Hg4TaCl6 (Cmcm) by r²SCAN+rVV10, from the Fermi surface → average plasma frequency ωp 3.93 eV